Computed values

According to HSE06, Ba₂CeMnO₅ (space group Pnma) has a computed smallest direct gap of 2.93 eV, a volumetric mass density of 5.93 g/cm3 and an E_hull (compound itself excluded from the hull) of 13 meV per atom.

According to r²SCAN, HfCoGa5 (space group P4/mmm) has a volume of 16 Å3/atom.

At the r²SCAN level, CsBrF₆ (space group R-3) shows a ΔEf of -1.6 eV per atom.

According to HSE06, zinc blende MgSe (space group F-43m) has a computed smallest direct gap of 3.62 eV. When it is measured, the band gap is 4.05 eV (zinc blende, 300 K).

At the r²SCAN level, RbB₆ (space group Pm-3m) shows a bulk elastic modulus of 138 GPa.

At the r2SCAN+rVV10 level, a (110)-oriented surface of Cs₂TlYBr₆ (space group Fm-3m) (remark: perhaps lowered by a distortion) shows an E_surf of 0.2 J m-2.

According to r²SCAN, a (010)-oriented surface of CsLi₂(OH)₃ (space group Cmcm) has an E_surf of 0.1 J m-2.

According to r²SCAN, 2H-BaNiO₃ has a bulk elastic modulus of 99 GPa.

According to r²SCAN, Fe₃Ge₂Si (space group P6/mmm) has a volumetric mass density of 6.68 g/cm3, an E_hull (compound itself excluded from the hull) of 136 meV per atom, a cohesive energy per atom of 4.41 eV per atom and a DOS(EF) of 0.58 per eV per atom.

According to HSE06, RbTl₂GeS₃ (space group C2/m) has a computed smallest direct gap of 2.43 eV.

At the r²SCAN level, La3Th3Si4 (space group Amm2) shows a volumetric mass density of 7.58 g/cm3, an E_hull (compound itself excluded from the hull) of 54 meV per atom, a cohesive energy per atom of 5.47 eV per atom and a DOS(EF) of 0.98 per eV per atom.

At the r²SCAN level, TiCoPt2 (space group P4/mmm) shows a net spin moment of 0.0 μB per atom.